| Formula | Symmetry | Method | 4d orbital population per Ag atom (occupied states) | Normalized first moment of the occupied Ag 4d projected density of states about the VBM [eV] | 4s orbital population per As atom (occupied states) | Normalized first moment of the occupied As 4s projected density of states about the VBM [eV] | 4p orbital population per As atom (occupied states) | Normalized first moment of the occupied As 4p projected density of states about the VBM [eV] |
|---|---|---|---|---|---|---|---|---|
| orthorhombic CaAgAsO$_{4}$ | Cmcm | r2SCAN meta-GGA | 9.9 | -1.74 | 0.5 | -9.18 | 1.2 | -5.72 |